{"formula": "CsSrBi", "sg": "P4/nmm", "xc": "LDA", "isotropic shear modulus μ (Hill approximation) [GPa]": 7.21, "polycrystalline Young's modulus (Hill) [GPa]": 18.94, "elastic constant C11 [GPa]": 30.58, "elastic constant C12 [GPa]": 6.53, "elastic constant C13 [GPa]": 12.63}
{"formula": "SrGeBr6", "sg": "Fm-3m", "xc": "SevenNet-0 (machine-learned potential)", "isotropic shear modulus μ (Hill approximation) [GPa]": 7.80, "polycrystalline Young's modulus (Hill) [GPa]": 19.90, "elastic constant C11 [GPa]": 39.97, "elastic constant C12 [GPa]": 2.20, "elastic constant C44 [GPa]": 3.89, "Hill-averaged Poisson ratio": 0.276}